Simulation summary

| Formula | Space group | Case | Method | Remark | Surface energy σ [J/m2] |
|---|---|---|---|---|---|
| MnRhPdGa(12-2) surface | P2_1/m | - | r2SCAN meta-GGA | - | 1.6 |
| CsCl-type YPd(111) surface | - | - | r2SCAN meta-GGA | - | 1.2 |
| WMo2Al8(31-2) surface | C2/m | - | r2SCAN meta-GGA | - | 1.9 |
| Ta2NbCo3Si3 | Pnma | (120) surface, no spin | r2SCAN meta-GGA | - | 3.0 |
| Ti6Ru7Al(40-41) surface | R-3 | - | r2SCAN meta-GGA | - | 3.0 |
| RaTiO3(112) surface | P4mm | - | r²SCAN+rVV10 | may be polar | 1.3 |
| IrSiAs(100) surface | Pmn2_1 | - | r2SCAN meta-GGA | - | 1.6 |
| OsSeS | Pmn21 | (021) surface | r2SCAN meta-GGA | may be polar | 1.4 |
| ordered OsAsTe0.5Se0.5(100) surface | P2_1 | - | r²SCAN+rVV10 | - | 1.2 |
| VW2CoB3(130) surface | Cmcm | spin-paired calculation | r2SCAN meta-GGA | - | 3.4 |
| Hf3Pt3GaSn2(031) surface | Imm2 | - | r2SCAN meta-GGA | - | 1.7 |
| Sb2SiTe4(0001) surface | R-3m | - | r²SCAN+rVV10 | - | 0.2 |